First-principles data

monoclinic hafnium(IV) oxide, Lu substitutional on Hf complexed with an O vacancy defect, minimum-energy configuration at every charge state by DD-r2SCAN (remark: the supercell may bias an open shell's anisotropy; not checked against measurements) -> lowest eigenvalue of the elastic dipole tensor in charge state 0 (positive for lattice expansion) 2.3 eV, intermediate eigenvalue of the elastic dipole tensor in charge state 0 (positive for lattice expansion) 2.9 eV, maximum eigenvalue of the elastic dipole tensor Pij for q = 0 (positive = expansive) 5.6 eV
interstitial hydrogen in amorphous indium yttrium oxide (In:Y = 5:1), avg. over sites by HISS (remark: a learned potential made the glass; not checked against measurements; in r2SCAN it would probably ionise first at some sites) -> lowest saddle-point energy relative to the initial site for one H hop between metals, q = -1 0.85 eV
near-interfacial H_i defect in a heterostructure of a-Al2O3 on bixbyite In2O3(001), at a depth of 2.3 Å inside bixbyite In2O3 measured from interface 1, with 1 O bond(s) in the +1 charge state and 2 In bond(s) in the -1 charge state by HSE (remark: one site in one model; one charge is only metastable; this method missed its lab check; includes rebonding) -> vertical level above valence band of bixbyite In2O3 (charge 0 to +1) 0.29 eV, energy gained by relaxing the defect in charge state +1 from the geometry of charge state 0 5.11 eV, mass-weighted distortion ΔQ (+1/0) 5.4 amu^½ Å
TMS-functionalized α-cristobalite SiO2(101) with 2.4 O-TMS and 2.4 OH per nm², surface C atom (bonded to 3 H, and to C of the adsorbate; 0.2 Å above the adsorbate-free surface's top heavy atom) beside reacted HCHO (turned into C2H5O (with CH3 from the slab, on Si)), adsorption density 0.61 nm⁻² by r2SCAN ΔSCF on r2SCAN+rVV10 geometries (remark: its lab check passed, but had no case like this; one of several forms of this termination; other products may be lower) -> BE(C 1s) relative to E_vac of the surface prior to adsorption (single-line experimental calibration) 290.03 eV
reaction ZrCp2* → Zr(cyclo[CCHCHCHCH])(Cp)* + H* on Al-terminated D023-ZrAl3(110) by rev-vdW-DF2 -> transition-state C–H bond length for the bond being broken 1.48 Å, abs(ν_imag) at the TS, rigid slab 1225 1/cm, q_Bader(ads) at the TS -0.69 e, ZPE correction to the forward barrier -0.16 eV
gaseous As(SiH3), name: (silyl)arsenic by G0W0@ωB97X-D3(BJ)//ωB97X-D3(BJ) (remark: not checked against measurements) -> ionisation energy of occupied level 1, counted from the highest, degenerate levels grouped 9.4 eV, ionisation energy of occupied level 2, counted from the highest, degenerate levels grouped 9.9 eV, ionisation energy of occupied level 3, counted from the highest, degenerate levels grouped 10.6 eV, ionisation energy of occupied level 4, counted from the highest, degenerate levels grouped 12.8 eV, ionisation energy of occupied level 5, counted from the highest, degenerate levels grouped 16.3 eV, ionisation energy of occupied level 6, counted from the highest, degenerate levels grouped 17.3 eV
gas-phase ion-pair formation e⁻ + SiMe2(NMe2) → SiMe2⁻ + NMe2⁺ (rearranged) + e⁻ by r2SCAN-D4//ωB97X-D3(BJ) (remark: not checked against measurements) -> 0 K thermochemical limit for the reaction 8.31 eV
ordered Hf0.5Zr0.5O2 (P21), Fe interstitial defect, chemically ordered alloy by r2SCAN with HSE06 band edges (remark: a lower state may be missing) -> ZPL of the conduction-band-to-defect transition (initial charge state +3) 3.50 eV, reorganisation energy λ for electron capture by a centre of charge +3 0.84 eV, mean phonon energy ħω for electron capture at q = +3 70 meV, lower limit on the Huang–Rhys factor for electron capture by a center of charge +3 12.1, classical energy barrier to non-radiative electron capture by the defect in charge state +3 2.09 eV, emission linewidth at 300 K for electron capture by the +3 charge state 0.61 eV
aqueous [Sb(C10H13N2O8)], roughly square pyramidal, singlet, ligand bound by 2 amine N and 3 carboxyl O, protonated at carboxyl O; ligand, in any protonation state: ethylenediaminetetraacetate by B3LYP-D4/C-PCM with no outer waters -> bond distance from antimony to the nearest carboxyl oxygen of the ligand 2.192 Å, d_max(Sb–O_carboxyl) 2.242 Å, shortest Sb–amine N bond distance 2.370 Å, longest antimony–amine N bond length 2.462 Å
reaction Hf(MeCp)2(CH3)* → Hf(MeCp)(CH3)* + (MeCp)* on Hf/N-terminated HfN(100) by r2SCAN+rVV10//rev-vdW-DF2 (remark: this method puts whole depositions too far uphill) -> ΔE of reaction with adsorbates at infinite separation -0.73 eV
α-gallium mononitride, As substitutional on N complexed with a Be substitutional on Ga, charge +1, Cs symmetry, local vibrational mode: the highest of 7 by HSE06 at r2SCAN's lattice (remark: the structure may be metastable in r2SCAN; the structure changed as it relaxed; may lie within the host's longitudinal optical band) -> vibrational frequency in the harmonic approximation 790 1/cm
zinc-blende gallium monoarsenide (F-43m), O substitutional on As complexed with a Sn substitutional on Ga, charge 0, C3v symmetry, local vibrational mode: the only one, 2-fold degenerate by r²SCAN -> change in harmonic vibrational frequency upon ¹⁸O labeling of the ¹⁶O atom of the defect -21.1 1/cm